[r2SCAN meta-GGA] Mo3Al in Immm, (010) surface, 8.8 Å film: electronic density of states near the Fermi level (within about 0.2 eV) = 0.780 states/eV per atom
[MACE-MPA-0 (machine-learned potential)] TiSTe, neutral V_Ti center in a sheet, in-plane strain ε_xx = ε_yy = +3%, 36 atoms per cell, elemental reference states: defect formation enthalpy ΔH_f = 3.83 eV
[DFT (PBE)] MgZnO2 in R-3m, (11-20) surface, 7.5 Å film: IP = 4.72 eV
[vdW-DF-cx] Bi2MnTe4 in R-3m: magnetization M = 0.71 Bohr magnetons per atom
[HSEsol] AlGaScN3(11-20) slab in P3m1, 9.2 Å slab: IP = 5.09 eV
[r2SCAN+rVV10] Tl6SeI5 in Cm, two dopants in close proximity (remark: doubtful): pair binding energy (negative = bound) = -0.998 eV
[DFT (PBEsol)] CsNa3O2 in C2/m, (100) surface, 13.4 Å film: average distance from each atom to its closest neighbor = 2.365 Å, vertical distance between the film's topmost and bottommost nuclei = 11.35 Å, min. internuclear distance = 2.254 Å
[DFT (PBE)] Cu3Fe(1 1 0) slab in P4/mmm, 5.4 Å slab: average distance from each atom to its closest neighbor = 2.509 Å, vertical distance between the film's topmost and bottommost nuclei = 3.606 Å